{"compound": "FeO3Sr2", "space_group": "Immm", "method": "r2SCAN+U", "me* (DOS) [m₀]": 1.4, "conduction band effective density of states Nc at 300 K [per cm³]": 3.9e+19, "energy of the next same-spin conduction band above the lowest conduction band [eV]": 1.06, "effective hole mass [m₀]": 1.8, "m*_DOS,h [m₀]": 5.1, "effective density of states at the valence band edge at 300 K [per cm³]": 2.9e+20}
{"compound": "La2RuAu", "space_group": "Amm2", "method": "DFT-r2SCAN", "imaginary part of the dielectric constant due to interband transitions at 3 eV": 13, "imaginary part of the dielectric constant due to interband transitions at 5 eV": 7.4}
{"compound": "CoFeNb", "space_group": "Imma", "method": "DFT-r2SCAN", "imaginary part of the dielectric constant due to interband transitions at 0.5 eV": 107, "imaginary part of the dielectric constant due to interband transitions at 0.75 eV": 67, "imaginary part of the dielectric constant due to interband transitions at 1 eV": 38, "imaginary part of the dielectric constant due to interband transitions at 1.25 eV": 35, "imaginary part of the dielectric constant due to interband transitions at 1.5 eV": 34, "imaginary part of the dielectric constant due to interband transitions at 2 eV": 31}
{"compound": "TlNbB2O6", "space_group": "Pna21", "method": "DFT-r2SCAN", "Bader partial charge averaged over Tl sites [e]": 0.85, "Bader partial charge averaged over Nb sites [e]": 2.93, "Bader partial charge averaged over B sites [e]": 2.43, "Bader partial charge averaged over O sites [e]": -1.44}
{"compound": "BaCeO8V2", "space_group": "P-3m1", "method": "DFT-r2SCAN", "vanadium 3d occupation number per atom": 2.9, "normalized first moment of the occupied V 3d projected density of states about the VBM [eV]": -2.71, "oxygen 2p occupation number per atom": 4.8, "normalized first moment of the occupied O 2p projected density of states about the VBM [eV]": -1.68}
{"compound": "F7IrK3", "space_group": "Cm", "method": "DFT-r2SCAN", "saturation magnetic polarisation Js [T]": 0.063}
{"compound": "Al2IrLi", "space_group": "Fm-3m", "method": "DFT-r2SCAN", "reflection dip wavelength λ_dip [nm]": 520, "reflectance at the dip [%]": 34}
{"compound": "AgIn3Sn2", "space_group": "Cmmm", "method": "DFT-r2SCAN", "Ag 4d partial density of states at the Fermi level per eV per Ag atom": 0.058, "In 5s partial density of states at the Fermi level per eV per In atom": 0.14, "In 5p partial density of states at the Fermi level per eV per In atom": 0.28, "Sn 5s partial density of states at the Fermi level per eV per Sn atom": 0.092, "Sn 5p partial density of states at the Fermi level per eV per Sn atom": 0.40}
{"compound": "O8Pd3Sb", "space_group": "R-3m", "method": "DFT-r2SCAN", "bandgap calculated with spin–orbit coupling (SOC) [eV]": 0.00}
{"compound": "KCmCl4", "space_group": "P-1", "method": "r2SCAN+rVV10", "mean atomic volume [Å³/atom]": 27.8}
{"compound": "RaAgF4", "space_group": "I4/mcm", "method": "DFT-HSE06", "magnitude of the largest Ag magnetic moment within atomic spheres [Bohr magnetons]": 0.61}
{"compound": "F7PPb", "space_group": "P-1", "method": "r2SCAN+rVV10 shifted to the HSE06 gap", "refractive index at 589 nm in a direction 22° from the b axis": 1.58, "RI at 589 nm (51° from the c axis)": 1.61, "RI at 589 nm (vibration direction 22° from a)": 1.62}